Computed values

| Crystal | Case | Method | Remark | Result |
|---|---|---|---|---|
| AlH(CH3)I* dissociation into AlHI* and CH3* on the Al-terminated θ-CuAl2(001) surface | - | harmonic transition-state theory on optB88-vdW//rev-vdW-DF2 | the same calculation in rev-vdW-DF2 missed its lab check on barriers | log10 of the forward rate constant in s⁻¹ (200 °C) 5.5; log10 of the forward rate constant in s⁻¹ (300 °C) 6.6; log10 of the forward rate constant in s⁻¹ (400 °C) 7.4; log10 of the backward rate constant in s⁻¹ (300 °C, per site at unit coverages) 8.7; log10 of the reaction probability per collision from the gas (300 °C) 0.0 |
| bond-breaking step NH3* → NH2* + H* on oxygen-precovered molybdenum (110), 10.7 O nm⁻² | 1.12 nm² cell | harmonic transition-state theory on r²SCAN+rVV10//rev-vdW-DF2 | the same calculation in rev-vdW-DF2 missed its lab check on clean surfaces' barriers; the layer has a lower arrangement that the search missed; the barrier may be too high, as the path starts above the reactants' lowest state | log10 of the forward rate constant in s⁻¹ (200 °C) 1.2; log10 of the forward rate constant in s⁻¹ (300 °C) 3.2; log10 of the forward rate constant in s⁻¹ (400 °C) 4.5 |
| F-transfer step from adsorbed CF2 to the Rh(211) surface, CF2* → CF* + F* | - | harmonic transition-state theory on RPBE//rev-vdW-DF2 | - | log10 of the forward rate constant in s⁻¹ (200 °C) 3.6; log10 of the forward rate constant in s⁻¹ (300 °C) 5.2; log10 of the forward rate constant in s⁻¹ (400 °C) 6.4; log10 of the backward rate constant in s⁻¹ (300 °C, per site at unit coverages) -1.5 |
| the reaction CCCC* → CCC* + C* on Al-terminated Al3Ti(110) | - | harmonic transition-state theory on optB88-vdW//rev-vdW-DF2 | the same calculation in rev-vdW-DF2 missed its lab check on barriers; the surface itself rearranges | log10 of the forward rate constant in s⁻¹ (200 °C) 7.6; log10 of the forward rate constant in s⁻¹ (300 °C) 8.6; log10 of the forward rate constant in s⁻¹ (400 °C) 9.3; log10 of the backward rate constant in s⁻¹ (300 °C, per site at unit coverages) 2.3 |
| elementary step cyclo[C(CH2CH3)(SiI)CHCHCHCH]* → C5H4Et* + SiI* on δ-Ni2Si(100) (Ni termination, cell axes b < a < c) | - | harmonic transition-state theory on optB88-vdW//rev-vdW-DF2 | the same calculation in rev-vdW-DF2 missed its lab check on barriers; only an estimate, as no saddle converged | log10 of the forward rate constant in s⁻¹ (200 °C) 6.9; log10 of the forward rate constant in s⁻¹ (300 °C) 8.0; log10 of the forward rate constant in s⁻¹ (400 °C) 8.8 |
| the reaction Al(C2H5)Br2* → Al(C2H5)Br* + Br* on Al-terminated γ-TiAl(110) | - | harmonic transition-state theory on RPBE//rev-vdW-DF2 | - | log10 of the forward rate constant in s⁻¹ (200 °C) 11.5; log10 of the forward rate constant in s⁻¹ (300 °C) 11.7; log10 of the forward rate constant in s⁻¹ (400 °C) 11.8; log10 of the backward rate constant in s⁻¹ (300 °C, per site at unit coverages) 11.2; log10 of the reaction probability per collision from the gas (300 °C) 0.0 |
| the reaction Ir(C2H4)2(Cp)* → Ir(C2H4)(Cp)* + C2H4* on Al/Ir-terminated IrAl(110) | - | harmonic transition-state theory on r²SCAN+rVV10//rev-vdW-DF2 | the same calculation in rev-vdW-DF2 missed its lab check on barriers; only an estimate, as no saddle converged | log10 of the forward rate constant in s⁻¹ (200 °C) -6.8; log10 of the forward rate constant in s⁻¹ (300 °C) -3.0; log10 of the forward rate constant in s⁻¹ (400 °C) -0.4; log10 of the backward rate constant in s⁻¹ (300 °C, per site at unit coverages) -25.2; log10 of the reaction probability per collision from the gas (300 °C) -13.6 |
| H-transfer step from adsorbed CH3CNHC to the Ru(0001) surface, CH3CNHC* → CH3CNC* + H* | - | harmonic transition-state theory on rev-vdW-DF2 | this method missed its lab check on barriers | log10 of the forward rate constant in s⁻¹ (200 °C) 2.6; log10 of the forward rate constant in s⁻¹ (300 °C) 4.5; log10 of the forward rate constant in s⁻¹ (400 °C) 5.8; log10 of the backward rate constant in s⁻¹ (300 °C, per site at unit coverages) 1.8 |
| Cl* + Si3H8* → HCl* + SiH3SiH2SiH2* on Si-terminated NbSi2(10-12) | - | harmonic transition-state theory on rev-vdW-DF2 | this method missed its lab check on barriers; a lower path, on which other bonds change too, may exist | log10 of the forward rate constant in s⁻¹ (200 °C, per site at unit coverages) -5.9; log10 of the forward rate constant in s⁻¹ (300 °C, per site at unit coverages) -2.2; log10 of the forward rate constant in s⁻¹ (400 °C, per site at unit coverages) 0.3; log10 of the backward rate constant in s⁻¹ (300 °C, per site at unit coverages) 4.2 |
| O-transfer step from adsorbed PFO to the Ir(111) surface, PFO* → PF* + O* | - | harmonic transition-state theory on optB88-vdW//rev-vdW-DF2 | the same calculation in rev-vdW-DF2 missed its lab check on barriers | log10 of the forward rate constant in s⁻¹ (200 °C) -3.9; log10 of the forward rate constant in s⁻¹ (300 °C) -0.9; log10 of the forward rate constant in s⁻¹ (400 °C) 1.1; log10 of the backward rate constant in s⁻¹ (300 °C, per site at unit coverages) 2.2 |
| SiICH2CHCH2* → SiCH2CHCH2* + I* on the Si-terminated CoSi2(111) surface | - | harmonic transition-state theory on RPBE//rev-vdW-DF2 | - | log10 of the forward rate constant in s⁻¹ (200 °C) 9.1; log10 of the forward rate constant in s⁻¹ (300 °C) 9.8; log10 of the forward rate constant in s⁻¹ (400 °C) 10.4; log10 of the backward rate constant in s⁻¹ (300 °C, per site at unit coverages) 3.6 |
| conversion of surface-bound WOCl4 and SiH3 into surface-bound WOCl3 and SiH3Cl on W(110) | - | harmonic transition-state theory on rev-vdW-DF2 | this method missed its lab check on barriers | log10 of the forward rate constant in s⁻¹ (200 °C, per site at unit coverages) 5.1; log10 of the forward rate constant in s⁻¹ (300 °C, per site at unit coverages) 6.5; log10 of the forward rate constant in s⁻¹ (400 °C, per site at unit coverages) 7.4; log10 of the backward rate constant in s⁻¹ (300 °C, per site at unit coverages) 2.6 |
| CHOH(ads) → HCO(ads) + H(ads) on CoAl(110) with mixed Al/Co termination | - | harmonic transition-state theory on r²SCAN+rVV10//rev-vdW-DF2 | the same calculation in rev-vdW-DF2 missed its lab check on barriers; the slab's lower magnetic state isn't used | log10 of the forward rate constant in s⁻¹ (200 °C) 8.3; log10 of the forward rate constant in s⁻¹ (300 °C) 9.3; log10 of the forward rate constant in s⁻¹ (400 °C) 10.0; log10 of the backward rate constant in s⁻¹ (300 °C, per site at unit coverages) -3.4 |
| dissociation of adsorbed C2H6 into C2H5* and H* on Si-terminated C54 TiSi2(111) | - | harmonic transition-state theory on r²SCAN+rVV10//rev-vdW-DF2 | the same calculation in rev-vdW-DF2 missed its lab check on barriers | log10 of the forward rate constant in s⁻¹ (200 °C) -3.0; log10 of the forward rate constant in s⁻¹ (300 °C) -0.6; log10 of the forward rate constant in s⁻¹ (400 °C) 1.1; log10 of the backward rate constant in s⁻¹ (300 °C, per site at unit coverages) 1.1; log10 of the reaction probability per collision from the gas (300 °C) -12.7 |
| surface reaction TaNF4(a) → TaNF3(a) + F(a) on the N termination of ε-TaN(10-11) | - | harmonic transition-state theory on RPBE//rev-vdW-DF2 | - | log10 of the forward rate constant in s⁻¹ (200 °C) 10.1; log10 of the forward rate constant in s⁻¹ (300 °C) 10.6; log10 of the forward rate constant in s⁻¹ (400 °C) 10.9; log10 of the backward rate constant in s⁻¹ (300 °C, per site at unit coverages) 1.9 |
| reaction of surface-bound MoO(NH2)Cl with one hydrogen adatom that leaves MoO(NH2) and HCl adsorbed on the Mo/N-terminated (001) face of beta-phase Mo2N | - | harmonic transition-state theory on rev-vdW-DF2 | this method missed its lab check on barriers; only an estimate, as no saddle converged | log10 of the forward rate constant in s⁻¹ (200 °C, per site at unit coverages) -23.8; log10 of the forward rate constant in s⁻¹ (300 °C, per site at unit coverages) -17.2; log10 of the forward rate constant in s⁻¹ (400 °C, per site at unit coverages) -12.7; log10 of the backward rate constant in s⁻¹ (300 °C, per site at unit coverages) -2.9 |
| the reaction cyclo[C(CH2CH3)(SiCl3)CHCHCHCH]* → cyclo[C(CH2CH3)(SiCl2)CHCHCHCH]* + Cl* on Ni/Si-terminated NiSi(111) | - | harmonic transition-state theory on RPBE//rev-vdW-DF2 | - | log10 of the forward rate constant in s⁻¹ (200 °C) -1.6; log10 of the forward rate constant in s⁻¹ (300 °C) 1.0; log10 of the forward rate constant in s⁻¹ (400 °C) 2.9; log10 of the backward rate constant in s⁻¹ (300 °C, per site at unit coverages) -10.9; log10 of the reaction probability per collision from the gas (300 °C) -18.8 |
| dissociation of adsorbed C2H5 into adsorbed CH3 and CH2 on Si-terminated hexagonal MoSi2(10-11) | - | harmonic transition-state theory on rev-vdW-DF2 | this method missed its lab check on barriers | log10 of the forward rate constant in s⁻¹ (200 °C) -8.2; log10 of the forward rate constant in s⁻¹ (300 °C) -4.4; log10 of the forward rate constant in s⁻¹ (400 °C) -1.8; log10 of the backward rate constant in s⁻¹ (300 °C, per site at unit coverages) -6.8 |
| Al(CH3)ClF(ads) → Al(CH3)Cl(ads) + F(ads) on RhAl(110) with mixed Al/Rh termination | - | harmonic transition-state theory on optB88-vdW//rev-vdW-DF2 | the same calculation in rev-vdW-DF2 missed its lab check on barriers | log10 of the forward rate constant in s⁻¹ (200 °C) 5.7; log10 of the forward rate constant in s⁻¹ (300 °C) 7.0; log10 of the forward rate constant in s⁻¹ (400 °C) 8.0; log10 of the backward rate constant in s⁻¹ (300 °C, per site at unit coverages) 11.7; log10 of the reaction probability per collision from the gas (300 °C) 0.0 |
| AlH3(N(CH3)3)* → AlH2(N(CH3)3)* + H* on Cu(111) | - | harmonic transition-state theory on rev-vdW-DF2 | this method missed its lab check on barriers; it probably has a faster way to split | log10 of the forward rate constant in s⁻¹ (200 °C) 12.6; log10 of the forward rate constant in s⁻¹ (300 °C) 12.7; log10 of the forward rate constant in s⁻¹ (400 °C) 12.8; log10 of the backward rate constant in s⁻¹ (300 °C, per site at unit coverages) 11.6; log10 of the reaction probability per collision from the gas (300 °C) 0.0 |
| the reaction cyclo[CH(SiCl2)CHCHCHCH]* → (Cp)* + SiCl2* on Si-terminated Mo3Si(110) | - | harmonic transition-state theory on r²SCAN+rVV10//rev-vdW-DF2 | the same calculation in rev-vdW-DF2 missed its lab check on barriers; the barrier may be far too high, as the path may not begin at the reactant's lowest pose | log10 of the forward rate constant in s⁻¹ (200 °C) 2.0; log10 of the forward rate constant in s⁻¹ (300 °C) 4.2; log10 of the forward rate constant in s⁻¹ (400 °C) 5.8; log10 of the backward rate constant in s⁻¹ (300 °C, per site at unit coverages) 7.2 |
| fragmentation of cyclo[CH(SiCl3)CHCHCHCH] into Cp and SiCl3 (all species adsorbed) on the (210) plane of TiSi (Si termination, axes ordered b < c < a) | - | harmonic transition-state theory on rev-vdW-DF2 | this method missed its lab check on barriers | log10 of the forward rate constant in s⁻¹ (200 °C) 5.6; log10 of the forward rate constant in s⁻¹ (300 °C) 6.8; log10 of the forward rate constant in s⁻¹ (400 °C) 7.6; log10 of the backward rate constant in s⁻¹ (300 °C, per site at unit coverages) -8.5; log10 of the reaction probability per collision from the gas (300 °C) -2.2 |
| splitting of cyclo[CH(SiCl)CHCHCHCH] into cyclo[CH(Si)CHCHCHCH] and atomic chlorine on silicon-terminated IrSi(011) (all species adsorbed, axes b < a < c) | - | harmonic transition-state theory on optB88-vdW//rev-vdW-DF2 | the same calculation in rev-vdW-DF2 missed its lab check on barriers; the saddle is mainly another motion than the bond's breaking | log10 of the forward rate constant in s⁻¹ (200 °C) 6.4; log10 of the forward rate constant in s⁻¹ (300 °C) 7.6; log10 of the forward rate constant in s⁻¹ (400 °C) 8.5; log10 of the backward rate constant in s⁻¹ (300 °C, per site at unit coverages) 6.6 |
| CHC* → C2* + H* on the Al-terminated Al3Ta(110) surface | - | harmonic transition-state theory on RPBE//rev-vdW-DF2 | - | log10 of the forward rate constant in s⁻¹ (200 °C) 3.5; log10 of the forward rate constant in s⁻¹ (300 °C) 5.2; log10 of the forward rate constant in s⁻¹ (400 °C) 6.5; log10 of the backward rate constant in s⁻¹ (300 °C, per site at unit coverages) 11.1 |
| the reaction OH* → H* + O* on N/Ti-terminated TiN(100) | - | harmonic transition-state theory on r²SCAN+rVV10//rev-vdW-DF2 | the same calculation in rev-vdW-DF2 missed its lab check on barriers | log10 of the forward rate constant in s⁻¹ (200 °C) 1.0; log10 of the forward rate constant in s⁻¹ (300 °C) 2.9; log10 of the forward rate constant in s⁻¹ (400 °C) 4.2; log10 of the backward rate constant in s⁻¹ (300 °C, per site at unit coverages) 6.1 |
| the reaction CH3N(C)CH2CH(CH3)O* → CH3N(C)CH2CH(CH2)O* + H* on Ni(111) | - | harmonic transition-state theory on rev-vdW-DF2 | this method missed its lab check on barriers | log10 of the forward rate constant in s⁻¹ (200 °C) 1.3; log10 of the forward rate constant in s⁻¹ (300 °C) 3.3; log10 of the forward rate constant in s⁻¹ (400 °C) 4.7; log10 of the backward rate constant in s⁻¹ (300 °C, per site at unit coverages) 7.5 |
| surface step ScCl3* + AlI2* → AlClI2* + ScCl2* on the Al/Sc-terminated (111) face of Al3Sc | - | harmonic transition-state theory on r²SCAN+rVV10//rev-vdW-DF2 | the same calculation in rev-vdW-DF2 missed its lab check on barriers; the barrier may be too low, as DFT didn't follow the whole path | log10 of the forward rate constant in s⁻¹ (200 °C, per site at unit coverages) 6.0; log10 of the forward rate constant in s⁻¹ (300 °C, per site at unit coverages) 7.4; log10 of the forward rate constant in s⁻¹ (400 °C, per site at unit coverages) 8.3; log10 of the backward rate constant in s⁻¹ (300 °C, per site at unit coverages) 13.1 |
| the reaction SiHCl* → SiCl* + H* on Si-terminated Mo5Si3(110) | - | harmonic transition-state theory on r²SCAN+rVV10//rev-vdW-DF2 | the same calculation in rev-vdW-DF2 missed its lab check on barriers | log10 of the forward rate constant in s⁻¹ (200 °C) 8.2; log10 of the forward rate constant in s⁻¹ (300 °C) 9.0; log10 of the forward rate constant in s⁻¹ (400 °C) 9.5; log10 of the backward rate constant in s⁻¹ (300 °C, per site at unit coverages) 6.5 |
| AlHF2* → AlHF* + F* on the Al-terminated RuAl(100) surface | - | harmonic transition-state theory on r²SCAN+rVV10//rev-vdW-DF2 | the same calculation in rev-vdW-DF2 missed its lab check on barriers | log10 of the forward rate constant in s⁻¹ (200 °C) 0.2; log10 of the forward rate constant in s⁻¹ (300 °C) 2.4; log10 of the forward rate constant in s⁻¹ (400 °C) 4.0; log10 of the backward rate constant in s⁻¹ (300 °C, per site at unit coverages) 8.8; log10 of the reaction probability per collision from the gas (300 °C) 0.0 |